First-principles data

A C atom (in C8H21N2Si; bonded to 3 H and C, and to W of the surface) of reacted SiH2(NEt2)2 (split into C8H21N2Si (on W) and H (on W)) on bare W(110) (coverage 0.67 per nm²) was studied in r2SCAN ΔSCF on r2SCAN+rVV10 geometries (remark: its lab check passed, but had no case like this; other products may be lower), where its C 1s binding energy (referenced to the Fermi level, calibrated to one measured line) equals 285.12 eV.
A Ga atom (bonded to 4 O and 1 H; to 4 O without the defect; 1.83 Å from the defect) at an O vacancy with one H 3.3 Å away (charge -1; as H on metal; the missing O was bonded to 2 Ga and 1 Zn; the metals nearest to the vacant site are Ga at 1.6 Å, In at 2.0 Å, Ga at 2.2 Å, Zn at 3.3 Å and In at 3.7 Å) in amorphous In-Ga-Zn oxide (In:Ga:Zn = 10:1:1) was studied in DFT-r2SCAN (remark: not checked against measurements; a learned potential made the glass; it may ionize in a larger cell; metals trap two of the electrons, and in HSE06 such forms are almost never as stable as charge +1; includes a lasting rearrangement of the glass; without the cell's charged background, about 0.2 eV higher per unit of positive charge; with the core hole its sign may differ), where its Ga 1s binding energy shift in the initial-state approximation, relative to the Ga mean in the pristine film equals -0.31 eV and its defect-induced initial-state shift in the Ga 1s binding energy of the same atom equals -0.03 eV.
Within DFT-r2SCAN, an O atom (bonded to 3 Ga; 2.50 Å from the defect) at an O vacancy (charge 0; the missing O was bonded to 3 Ga; nearest metals Ga at 1.4 Å, Ga at 1.5 Å, Ga at 2.3 Å, Ga at 3.3 Å and Ga at 3.3 Å) in amorphous Ga2O3 (remark: such values missed their lab check; a learned potential made the glass) is found to have a C_Q(¹⁷O) of -4.56 MHz and an asymmetry η_Q of the quadrupole coupling tensor of 0.86.
The tungsten–silicon complex (W_Hf–Si_Hf) in baddeleyite-type hafnium dioxide (charge +2, atom: W with 7 O at 1.87 to 2.22 Å, part of the defect) was studied in PBEsol ΔSCF on r2SCAN geometries (remark: such values missed their lab check, which had only other elements), where its W 4f binding energy minus that of tungsten substituting for hafnium in charge state +2 equals -0.33 eV.
An In atom (with a share of the trapped electrons; neighbours O at 2.13, 2.16, 2.16 and 2.58 Å; nearest metal Zn at 2.59 Å; 2.55 Å from the defect) at an O vacancy holding one H (charge -1; as H on metal; the missing O was bonded to 1 In, 1 Ga and 1 Zn; nearest metals Ga at 1.8 Å, Zn at 2.1 Å, In at 2.6 Å, Zn at 3.0 Å and Ga at 3.2 Å) in amorphous In-Ga-Zn oxide (In:Ga:Zn = 1:2:1) was studied in LAK ΔSCF on r2SCAN geometries (remark: not checked against measurements; a learned potential made the glass; it may ionize in a larger cell; metals trap two of the electrons, and in HSE06 such forms are almost never as stable as charge +1; without the cell's charged background, about 0.2 eV higher per unit of positive charge), where its In 3d BE shift vs. mean In BE of the defect-free film equals -0.82 eV.
Within DFT-HSE06, the potassium–magnesium complex (Kᵢ–Mg_Si) in low quartz (silicon dioxide) (charge 0, spin 1/2, about C1 symmetry, nucleus: O with 1 Si at 1.63 Å and 1 Mg at 1.88 Å, with the most spin) (remark: HSE06, which gave the structure, may spread the hole too far) is found to have an isotropic part of the ¹⁷O hyperfine tensor of -49.7 MHz, an A_dip(¹⁷O) (A∥ = A_iso + 2A_dip) of -94.1 MHz, an oxygen-17 quadrupole coupling constant (QCC) of -9.31 MHz, an asymmetry of the EFG tensor of 0.55, a site spin magnetisation (Voronoi-cell integration) of 0.593 electrons and a s-orbital spin population in the atom's PAW sphere of 0.010 electrons.
An O atom (bonded to 2 Ga and 1 Zn; 2.90 Å from the defect) at an O vacancy holding one H (charge +1; as H on metal; the missing O was bonded to 2 Ga and 1 Zn; nearest metals Ga at 1.8 Å, Ga at 2.7 Å, Zn at 3.0 Å, Zn at 3.5 Å and Ga at 3.6 Å) in Ga-Zn-O in the amorphous phase (Ga:Zn at. ratio 1:1) was studied in DFT-r2SCAN (remark: not checked against measurements; a learned potential made the glass; without the cell's charged background, about 0.2 eV higher per unit of positive charge; with the core hole its sign may differ), where its O 1s binding energy shift in the initial-state approximation, relative to the O mean in the pristine film equals 0.12 eV and its defect-induced initial-state shift in the O 1s binding energy of the same atom equals 0.05 eV.
Within DFT-r2SCAN, the hydrogen–vacancy complex (Hᵢ–Va_N) in β-silicon nitride (space group P6₃/m) (N site surrounded by 3 Si atoms averaging 1.73 Å away, m_tot(q = +1) = 1 μB, m_tot(q = 0) = 0 μB, q = +1 not in its ground-state configuration) (remark: one charge is never the lowest (negative U); this method missed its lab check) is found to have a (0/1+) CTL above the VBM of 0.24 eV and a (0/1+) CTL below the CBM of 4.75 eV.
Within DFT-HSE06, the vacancy–carbon complex (Va_B–C_B) in cubic boron nitride (charge -1, spin 1/2, about Cs symmetry, nucleus: B with 4 N at 1.52 to 1.59 Å, 1.52 Å from the atom with the most spin, mean of 2 alike) (remark: in a test radical the isotropic part was over 25% off the all-electron value) is found to have an isotropic ¹¹B hyperfine coupling constant of -18.6 MHz and an A_dip(¹¹B) (A∥ = A_iso + 2A_dip) of 3.02 MHz.
N diffusion along the coincidence interface of Mo(110) with TiN(001) (matched at 12:10 surface cells, rotated by 26.2°, TiN strained by -1.9% and -4.1%) was studied in DFT-PBEsol (remark: the same calculation in r2SCAN missed its lab check; an idealized interface), where its activation enthalpy of diffusion in the [1̄11] direction, including any defect formation enthalpy equals 1.67 eV, its activation enthalpy of diffusion in the [11̄2] direction, including any defect formation enthalpy equals 1.68 eV, its activation energy in the easiest direction minus the bulk value equals 0.88 eV and its difference between grain-boundary and bulk activation energies plus segregation energy (lowest-barrier direction) equals -1.40 eV.
a single Ni adatom at a B step (with a triangular microfacet) of Au(111) was studied in transition-state theory on PBEsol with r2SCAN+rVV10's prefactor (remark: the same calculation in r2SCAN+rVV10 missed its lab check on barriers; the adatom is metastable, as it's lower once it enters or rearranges the surface), where its step-down hop rate per path at 25 °C equals 81 s⁻¹, its step-down hop rate per path at 100 °C equals 11000 s⁻¹, its step-down hop rate per path at 250 °C equals 2.9e+06 s⁻¹ and its step-down hop rate per path at 400 °C equals 6.6e+07 s⁻¹.
An O atom (bonded to 3 Ga; 2.61 Å from the defect) (the higher in coupling of 2 such) at an O vacancy holding two H (charge +2; as one H on metal and a hydroxyl; the missing O was bonded to 3 Ga; nearest metals Ga at 1.9 Å, Ga at 2.0 Å, Ga at 2.1 Å, Zn at 3.0 Å and Ga at 3.1 Å) in Ga-Zn-O in the amorphous phase (Ga:Zn at. ratio 5:1) was studied in HSE06 on r2SCAN geometries (remark: such values missed their lab check; a learned potential made the glass), where its C_Q(¹⁷O) equals 6.16 MHz.
the reaction Cu(P(CH3)3)Cp(g) + 1/2 chd(g) → Cu(s) + 1/2 C6H6(g) + CpH(g) + P(CH3)3(g) (chd: 1,3-cyclohexadiene) was studied in ωB97M(2) with measured sublimation enthalpies (remark: the same calculation in ωB97M-V missed its lab check), where its enthalpy change of the reaction at 298 K equals 0.16 eV.
The band of the wag of SiH2 bonded to two O (mixed with the antisymmetric Si-O stretch of O bonded to Ga and Si; one mode per cell) at the reacting site after the step O-H* + O-SiH2(NEt2)* → (O)2SiH2* + HNEt2 (earlier: SiH2(NEt2)2 binds at O-H and loses NEt2 as HNEt2) on a-InGaZnO₄ (6.9 OH/nm²) (1.2 nm² surface cell) was studied in r2SCAN+rVV10 (remark: one small patch, and a learned potential made the glass; the product may have lower forms), where its relative weight of the specified vibration in the band equals 54 %.
inward migration of B at the (111) surface of ferromagnetic Ni (B areal density 2.1 nm⁻², initial state: most stable surface site, final state: most stable subsurface site no deeper than 2.15 Å) was studied in rev-vdW-DF2 (remark: not checked against measurements), where its overall ΔE‡ (no ZPE correction) equals 0.93 eV, its ΔZPE‡ equals -0.02 eV and its rate prefactor ν at 300 °C equals 8.5e+12 s⁻¹.
An H atom (of a hydroxyl; nearest O at 0.977 and 2.32 Å; its O has In at 2.32 Å (which has 6 O), In at 2.32 Å (5 O), In at 2.38 Å (5 O)) at an O vacancy holding two H (charge +2; as one H on metal and a hydroxyl; the missing O was bonded to 4 In; nearest metals In at 2.1 Å, In at 2.1 Å, In at 2.4 Å, In at 2.6 Å and In at 3.5 Å) in a-In₂O₃ was studied in DFT-r2SCAN (remark: such values missed their lab check, which had only other elements; a learned potential made the glass), where its ²H quadrupolar coupling constant (C_Q) equals 0.268 MHz and its asymmetry η_Q of the quadrupole coupling tensor equals 0.04.
antipolar orthorhombic Pbca ZrO₂ with a tin cation fraction of 6.25% (coherent with the (111) plane of the polar phase at +2% biaxial strain, in its own most stable orientation, one SQS supercell (Zr₃₀Sn₂O₆₄)) was studied in DFT (LDA) (remark: not checked against measurements), where its shortest lattice parameter of the pseudocubic cell equals 5.039 Å, its intermediate pseudo-cubic cell parameter equals 5.069 Å and its longest pseudocubic lattice constant equals 5.253 Å.
An In atom (bonded to 4 O; to 5 O without the defect; 2.44 Å from the defect) at an O vacancy (charge +2; the missing O was bonded to 2 In, 1 Ga and 1 Zn; nearest metals Ga at 2.1 Å, Zn at 2.4 Å, In at 2.4 Å, In at 2.7 Å and Ga at 3.0 Å) in amorphous In-Ga-Zn oxide (In:Ga:Zn = 2:1:2) was studied in HSE06 on r2SCAN geometries (remark: such values missed their lab check, which had only other elements; a learned potential made the glass; includes a lasting rearrangement of the glass), where its indium-115 quadrupolar coupling C_Q equals 245 MHz.
Within ωB97M-V/SMD//B3LYP-D4, the first intermediate in the aqueous cleavage of the Ge-Ge bond of Ge(OH)2F-GeH3 (a cluster model of germanium) by HF2⁻ (3 further explicit waters, etchant at 1 mol/L, associative path; at this point: adduct) is found to have a WBI(Ge–Ge_leaving) of 0.90, a net atomic charge of the germanium centre from intrinsic atomic orbitals of 1.40 e and a partial charge on the leaving germanium from intrinsic atomic orbital analysis of 0.23 e.
Within PW6B95-D3(BJ)//ωB97X-D3(BJ) (ωB97X-V for some structures), the bimolecular gas-phase insertion step SiCl₂ + RuCl₂(CO)₃ → Ru(SiCl₃)Cl(CO)₃ (remark: the same calculation in ωB97M-V missed its lab check on activation energies) is found to have an enthalpy of the singlet transition state for step 2 of 2 relative to the separated reactants at 298 K of -214.8 kJ mol⁻¹.
diffusion of the pair of substitutional Ta and a vacancy on Al sites in bulk Al3Sc was studied in RPBE (remark: the same calculation in r2SCAN missed its lab check), where its migration activation energy equals 1.52 eV.
Within RPBE//rev-vdW-DF2, cleavage of Si₂H₆* to 2 SiH₃* on Si-terminated tetragonal MoSi₂(112) at 5.6 nm⁻² I precoverage (supercell area of 1.24 nm²) (remark: not checked against measurements; the surface itself rearranges; the search may have missed a lower arrangement of the layer) is found to have a reaction energy E_rxn, non-interacting separate adsorbates of 1.21 eV.
The reaction Zn-O + CH3OH → Zn-OCH3 + H-O of one molecule with one Zn-O bond in Zn₂SiO₄ (amorphous) (for one 1.94 Å bond chosen for a low-energy transition state, attacked Zn bonded to 4 O, leaving O bonded to 1 Si and 2 Zn at 91° and 164° to that bond) was studied in transition-state theory on r2SCAN+rVV10 (remark: not checked against measurements; a learned potential made the glass; other bonds change too; may be several orders of magnitude too high; the search is unsure in glasses with a metal; rough, as the saddle's unstable mode wasn't resolved; the attacked bond doesn't fully break; counted from a lower form of the glass; no tunnelling or back reaction), where its log10 of the rate in s⁻¹, normalized per bond, at the equilibrium gas loading for 1 bar and 25 °C equals 5.4.
An In atom (bonded to 5 O; to 6 O without the defect; 2.63 Å from the defect) at an O vacancy holding two H (charge 0; as two H on metals; the missing O was bonded to 4 In; nearest metals In at 1.9 Å, In at 2.1 Å, In at 2.4 Å, In at 2.6 Å and In at 3.4 Å) in In-Zn-O in the amorphous phase (In:Zn at. ratio 2:1) was studied in DFT-r2SCAN (remark: such values missed their lab check, which had only other elements; a learned potential made the glass; the sign means little, as η is near 1), where its indium-115 quadrupolar coupling C_Q equals 198 MHz and its asymmetry η_Q of the quadrupole coupling tensor equals 0.97.
Within HSE06 ΔSCF on r2SCAN geometries, the titanium–carbon complex (Ti_Zr–C_O) in m-zirconium oxide (charge -2, on the O site with 4 Zr at 2.15 to 2.27 Å, atom: O with 2 Zr at 2.01 to 2.09 Å and 1 Ti at 2.30 Å, 2.3 Å from the defect) (remark: such values missed their lab check) is found to have an oxygen 1s core-electron binding energy minus its value at the same site in the defect-free lattice of -0.91 eV and an O 1s core-level binding energy shift relative to the average over O sites in the perfect crystal of -1.16 eV.
Within harmonic transition-state theory on RPBE//rev-vdW-DF2, the reaction Al(C2H5)(dmap)* → Al(dmap)* + C2H5* on Al/Cu-terminated η2-CuAl(001) (axes b < c < a) (dmap: 1-dimethylamino-2-propoxide) is found to have a log₁₀ of the forward rate constant k_f (s⁻¹) at 200 °C of 3.0, a log₁₀ of the forward rate constant k_f (s⁻¹) at 300 °C of 4.7, a log₁₀ of the forward rate constant k_f (s⁻¹) at 400 °C of 5.8 and a log10(k_rev/s⁻¹) at 300 °C, per site at unit coverages of 2.7.
The vacancy–vacancy complex (Va_Te–Va_Te) in cadmium telluride (minimum-energy configuration at every charge state) was studied in DFT-HSE06 (remark: the pair may not be bound; not checked against measurements), where its ΔE_form at ε_vol = -1.5% (hydrostatic), q = +4, E_F at VBM equals 318 meV, its ΔE_form at ε_vol = +1.5% (hydrostatic), q = +4, E_F at VBM equals -324 meV, its ΔE_f at -2% biaxial strain in the (001) plane, lowest-energy defect orientation, q = +4, E_F = E_VBM equals 468 meV, its ΔE_f at +2% biaxial strain in the (001) plane, lowest-energy defect orientation, q = +4, E_F = E_VBM equals 17 meV, its change in defect formation energy at -1% strain under uniaxial stress along [110] for charge state +4, most favorable orientation, Fermi level at the VBM equals 222 meV and its change in defect formation energy at +1% strain under uniaxial stress along [110] for charge state +4, most favorable orientation, Fermi level at the VBM equals 13 meV.
A recoiling Se atom in tungsten diselenide (2H, 3-fold W-coordinated, 150 atoms at 0 K, r2SCAN+rVV10 cell, knock-on direction ~3° off [0001], 47° off a bond direction, 0.2 Å miss distance to the Se atom 3.3 Å downstream, E_PKA = 42.8 eV, one trajectory) was studied in r2SCAN molecular dynamics, where its number of surviving Se vacancies equals 0.00, its number of surviving W vacancies equals 1, its number of surviving interstitials, off-site atoms and antisites equals 1, its number of atoms that replaced another atom of the same element equals 0.00 and its final PKA distance d_final from its starting site equals 0.0 Å.
A Zn atom (bonded to 4 O; 3.55 Å from the defect) at an O vacancy (charge +2; the missing O was bonded to 1 In and 3 Zn; nearest metals Zn at 2.5 Å, In at 2.8 Å, Zn at 2.9 Å, Zn at 3.0 Å and Zn at 3.1 Å) in In-Zn-O in the amorphous phase (In:Zn at. ratio 1:2) was studied in LAK on r2SCAN geometries (remark: such values missed their lab check; a learned potential made the glass; the sign means little, as η is near 1), where its C_Q(⁶⁷Zn) equals 17.3 MHz.
interstitial O near the interface of amorphous HfO2 on amorphous InGaZn4O7 (0.1 Å into the amorphous HfO2 from interface 2, bonded to 1 O at charge +2, bonded to 2 Hf + 1 In at charge -2) was studied in DFT-HSE06 (remark: one site in one model; shallow levels aren't counted; the defect moves or rebonds away from this site), where its stable charge state q at E_F = E_V (amorphous InGaZn₄O₇) equals 2 e and its equilibrium charge state at E_F = E_C in a-InGaZn₄O₇ equals -2 e.
The magnesium–carbon complex (Mg_Si–C_Si) in 4H-silicon carbide (minimum-energy configuration at every charge state) was studied in DFT-HSE06 (remark: not checked against measurements), where its lowest eigenvalue of the elastic dipole tensor in charge state -2, with the Fermi level at the VBM (positive for lattice expansion) equals -6.9 eV, its middle of the three eigenvalues of the elastic dipole P, charge state q = -2, Fermi level pinned at the VBM, P > 0 for expansion equals -2.3 eV and its largest principal elastic dipole component, q = -2, Fermi level referenced to and set at the VBM (positive sign for lattice dilation) equals 0.1 eV.
HCOOH coadsorbed with acac on Ru(0001) (acac preadsorbed at 2.5 nm⁻²) (1.59 nm² cell, acac: acetylacetonate) was studied in optB88-vdW//rev-vdW-DF2 (remark: the same calculation in rev-vdW-DF2 missed its lab check on clean surfaces), where its energy of adsorption (negative = exothermic) equals -0.75 eV.